Computed values

| crystal | space group | method | calculated smallest direct gap [eV] |
|---|---|---|---|
| CdY2PbO6 | R3 | SCAN+rVV10 | 1.878 |